| formula | symmetry | system | functional | remark | result |
|---|---|---|---|---|---|
| ZrSSe | - | sheet, on the lattice of MoSSe | DFT-PBE | - | ⟨dNN⟩ 2.555 Å; thickness between the outermost atoms 3.563 Å; ⟨d⟩ from the Zr site to its 6 NNs 2.590 Å |
| hexagonal InAl3C3 | P-6m2 | +1.5% strain along the [1-100] axis, no transverse cell relaxation | DFT-PBEsol | - | ⟨dNN⟩ 2.030 Å; shortest bond length from Al to its first coordination sphere 1.979 Å; longest Al bond length in the first coordination shell 2.132 Å |
| C15 TaV2 | Fd-3m | +1.6% strain along the [111] axis, no transverse cell relaxation | DFT-PBEsol | - | ⟨dNN⟩ 2.642 Å; shortest bond length from Ta to its first coordination sphere 2.925 Å; longest Ta bond length in the first coordination shell 3.100 Å |
| germanium telluride | - | two-dimensional crystal | DFT-PBEsol | - | ⟨dNN⟩ 2.698 Å; thickness between the outermost atoms 3.036 Å; lattice constant a 4.166 Å; b 4.224 Å; ⟨d⟩ from the Te site to its 3 NNs 2.809 Å |
| KSbSe2 | P2/c | +4.5% uniaxial strain along [001], other dimensions held | DFT-PBE | - | ⟨dNN⟩ 2.775 Å; shortest bond length from Sb to its first coordination sphere 2.610 Å; longest Sb bond length in the first coordination shell 2.998 Å |
| Ti2TaNbO8 | Pnc2 | on the lattice of Al2TaNbO8 | DFT-PBEsol | - | ⟨dNN⟩ 1.931 Å; ⟨d⟩ from the Ti site to its 6 NNs 1.941 Å |
| ordered W0.5Mo0.5S2 | - | two-dimensional crystal, ε_biax = +0.5% in plane | DFT (r2SCAN) | - | ⟨dNN⟩ 2.409 Å; thickness between the outermost atoms 3.106 Å; shortest bond length from W to its first coordination sphere 2.404 Å; longest W bond length in the first coordination shell 2.415 Å |
| Ta4GeC3 | P-43m | +1.5% uniaxial strain along [001], other dimensions held | DFT (LDA) | - | ⟨dNN⟩ 2.138 Å; shortest bond length from Ge to its first coordination sphere 2.523 Å; longest Ge bond length in the first coordination shell 2.523 Å |
| monoclinic Sr6Ru2ZnO12 | C2/m | biaxially strained by +2.25% in the (001) plane, cell otherwise fixed | DFT-PBE | - | ⟨dNN⟩ 2.134 Å; shortest bond length from Zn to its first coordination sphere 2.082 Å; longest Zn bond length in the first coordination shell 2.154 Å |
| rhombohedral arsenic triiodide | R-3 | ε_[1-100] = +1.6%, uniaxial | r2SCAN+D3(BJ) | doubtful | ⟨dNN⟩ 2.662 Å; shortest bond length from As to its first coordination sphere 2.661 Å; longest As bond length in the first coordination shell 3.246 Å |
| hexagonal BaAlSn | P-6m2 | lattice fixed to that of BaAlGe | DFT (r2SCAN) | - | ⟨dNN⟩ 2.879 Å; ⟨d⟩ from the Sn site to its 3 NNs 2.510 Å |
| monoclinic Li4TiCO6 | C2 | biaxially strained by -3% in the (001) plane, cell otherwise fixed | DFT (r2SCAN) | - | ⟨dNN⟩ 1.642 Å; shortest bond length from O to its first coordination sphere 1.268 Å; longest O bond length in the first coordination shell 1.926 Å |